First-principles data

Li3AsSe4 [P-43m]
functional: BEEF-vdW
volume per atom: 24.6 Å³/atom